Calculated properties

| Crystal | Case | Functional | Remark | Mean ICOHP of the intact back bonds to Pt before the modification (surface Pt bonded to 1 Cl of the added atoms) [eV] | Mean ICOHP of the intact back bonds to Pt after the modification (surface Pt bonded to 1 Cl of the added atoms) [eV] |
|---|---|---|---|---|---|
| initially bare Pt(111), after adsorbing 1.2 Cl per nm² | 0.80 nm² cell | r2SCAN+rVV10 | from a provisional projection; r2SCAN+rVV10's magnetism here may be an artefact | -1.08 | -1.00 |